* MgAl2GeO6 [C2/c], Ag substituting for Mg, 1 in 4: TM total magnetic moment per cell 1 Bohr magnetons, highest spin magnetic moment among all atomic sites 0.435 Bohr magnetons
* orthorhombic barium gallium silicide (Ba2Ga3Si) [Fmmm, orthorhombic]: r²SCAN lattice parameter a 8.669 Å, cell parameter along the b axis 10.27 Å, unit-cell parameter c 15.01 Å
* monoclinic cobalt palladium silicide (CoPd3Si4) [Pm, monoclinic], substitutional gold on the cobalt site (AuCo), 1 in 4: GGA-PBEsol average DOS within approximately ±0.4 eV of the Fermi level 0.279 states/eV per atom
* cubic Mo-Al compound MoAl [Fd-3m, cubic], (110) slab, 6.5 Å film: r2SCAN+D3(BJ)-ATM γ_surf 2.49 J/m²
* V3Rh7 [C2/m]: GGA-PBEsol (remark: without LO-TO splitting) ω_max(Γ) 263 cm-1
* tetragonal Ti-Mn-Rh compound Ti4MnRh3 [P4/mmm, tetragonal], substitutional iridium on the rhodium site (IrRh) (next to 1 Mn, 5 Rh and 8 Ti), 1 in 12: rev-vdW-DF2 (remark: doubtful: the cells may differ in a second way, such as a distortion that only some of them made, so their differences needn't come from the stated change) average DOS within approximately ±0.4 eV of the Fermi level 0.803 states/eV per atom
* tetragonal Ru-Ni-Al compound RuNi4Al5 [P4/mmm, tetragonal], substitutional gallium on the aluminum site (GaAl) (site 3 of 3), 1 in 20: PET-MAD-S 1.6 (machine-learned potential) substitutional energy 0.58 eV
* tetragonal nickel aluminum germanide (Ni9AlGe2) [P4/mmm, tetragonal], neutral aluminum antisite on the germanium site (AlGe), 48-atom cell, from the pure elements: r2SCAN+rVV10 (remark: doubtful: it includes the strain energy of another functional's geometry) formation energy -0.59 eV
* tetragonal uranium iron phosphide (UFe2P2) [I4/mmm, tetragonal], substitutional niobium on the uranium site (NbU), 1 in 5: SevenNet-l3i5 (machine-learned potential) substitutional energy 0.74 eV
* triclinic lanthanum indium chloride (La4InCl5) [P-1, triclinic], neutral chlorine self-interstitial (Cl_i), 30-atom cell: GGA-PBEsol average DOS within approximately ±0.4 eV of the Fermi level 0.513 states/eV per atom
* trigonal Ag-Cu compound Ag5Cu4 [P31m, trigonal]: r²SCAN E_f 0.12 eV per atom
* tetragonal La-Pd-Ga compound La2PdGa [P4/mmm, tetragonal], (110) slab, 12.9 Å film: GGA-PBEsol γ_surf 0.92 J/m²